Au<sub>12</sub>SnZn<sub>3</sub> (P4/mmm)
functional: DFT (r2SCAN)
average DOS within approximately ±0.4 eV of the Fermi level: 0.314 states/eV per atom

EuNiCu2 (R3m)
functional: DFT (PBEsol)
formation energy: -0.11 eV atom⁻¹

AsMoP (P2/c)
functional: DFT (r2SCAN)
average DOS within approximately ±0.4 eV of the Fermi level: 0.351 states/eV per atom

MgZnSn2O6 (R3)
functional: revTPSS
remark: doubtful: it includes the strain energy of another functional's geometry
formation energy: -1.92 eV atom⁻¹